PBEsol gives the (110) surface of Co3Fe2Ni [Pmm2] (6.0 Å film) a computed VBM–CBM gap of 0.00 eV.
PBEsol gives the (100) face of SrCdSbF [P4/nmm, no. 129] (6.6 Å slab) a surface energy per unit area of 0.62 J/m².
PBEsol gives a two-dimensional structure of InBiSb2Te6 an average two-dimensional elastic modulus E2D of 49.47 N/m and a ΔE_mix vs. isostructural 2D BiSbTe3 and 2D InSbTe3 of 4.083 meV/atom.
PBE predicts that the (001) face of stishovite (SiO2) [P42/mnm, no. 136] (4.0 Å slab) (remark: doubtful: it includes the strain energy of another functional's geometry) has a surface energy per unit area of 2.80 J/m². Measurements on SiO2 (amorphous) find a mean surface energy of 0.26 J/m² (296 K, total surface energy, anhydrous, heat of solution).
PBE+D3(BJ) gives a two-dimensional structure of PbSn3O4 [P4mm, no. 99] (3 monolayers) an energy of cleavage of 0.61 J/m².
PBEsol predicts that the neutral Zr_i defect in beta-ZrSi (24-atom supercell) has a largest displacement of a host atom of 2.122 Å.
HSE06@PBE predicts that the (001) surface of GeSiN2O [P21] (9.6 Å film) has a computed VBM–CBM gap of 4.14 eV.
PET-OMat-S (machine-learned potential) predicts that the (010) face of HfMoP2 [Imm2, no. 44] (6.8 Å slab) has a surface energy per unit area of 1.85 J/m².